Computed values

monoclinic FeVSe3 (space group P21, #4) / r²SCAN+rVV10 / in-plane m_e* 6.0 m₀ / electron DOS effective mass 13 m₀ / conduction-band effective DOS at room temperature 1.2e+21 cm^-3 / ΔE to next CB (same spin) 0.00 eV / hole mass 4.2 m₀ / in-plane effective mass of holes 3.2 m₀
triclinic Cu2NiBr8 (space group P-1, #2) / r²SCAN+U+rVV10 / in-plane m_e* 5.5 m₀ / electron DOS effective mass 8.6 m₀ / conduction-band effective DOS at room temperature 6.3e+20 cm^-3 / ΔE to next CB (same spin) 0.02 eV / hole mass 3.1 m₀ / in-plane effective mass of holes 2.2 m₀
monoclinic NiPdI4 (space group C2/m, #12) / r²SCAN+U+rVV10 / in-plane m_e* 0.41 m₀ / electron DOS effective mass 0.78 m₀ / conduction-band effective DOS at room temperature 1.7e+19 cm^-3 / ΔE to next CB (same spin) 0.27 eV / hole mass 0.89 m₀ / in-plane effective mass of holes 0.60 m₀